First-principles data

crystal, space group, case, functional, remark, result
hydrogenated amorphous silicon nitride (SiN:H) with 20% H (modelled as Si44N62H26), -, "reaction Si-H + NH3 → Si-NH2 + H2 of one molecule with one Si-H bond, at one 1.48 Å bond picked as typical, with the attacked Si bonded to H at 1.48, N at 1.73, N at 1.74 and N at 1.81 Å, and the leaving H to 1 Si, in the product", r2SCAN+rVV10, the glass is a bond-switching model, distance of the molecule's nitrogen atom from the attacked silicon atom 1.73 angstrom
hafnium disilicide, "Cmcm, #63", Vac_Hf, RPBE + dilute-defect thermodynamics, not checked against measurements, "effective energy of formation of the defect at low temperature, stoichiometric crystal 0.57 eV"